{"compound": "elemental silicon", "system": "hydrogen–sulfur defect pair (Hᵢ–S(Si)), charge +1, C3v symmetry", "method": "r²SCAN", "H-Si bond distance at the defect in the 64-site cell with one k-point [Å]": 1.516, "average distance between the defect S and its 3 neighbouring Si atoms in a supercell of 64 lattice sites sampled at a single k-point [Å]": 2.329, "net μ_spin [μ_B]": 0}
{"compound": "hafnon (hafnium(IV) silicate)", "system": "hydrogen–hydrogen defect pair (Hᵢ–Hᵢ), charge -2, C2 symmetry", "method": "RPBE at r²SCAN's lattice", "2nd smallest bond length r(H–Si) at the defect centre [Å]": 1.572, "shortest H–Si bond length at the defect [Å]": 1.572}
{"compound": "4H-SiC", "space_group": "P63mc", "system": "O on C's site next to interstitial H, 4H polytype, charge +1, C1 symmetry", "method": "PBEsol at r²SCAN's lattice", "remark": "the structure may be metastable in r2SCAN", "shortest H–Si bond length at the defect [Å]": 1.529, "mean O–Si distance (defect O to 2 Si neighbours) [Å]": 1.775}
{"compound": "zinc blende SiGe", "system": "hydrogen interstitial defect, an ordered alloy, charge -1, C3v symmetry", "method": "RPBE at r²SCAN's lattice", "H-Si bond distance at the defect in the 64-site cell with one k-point [Å]": 1.615}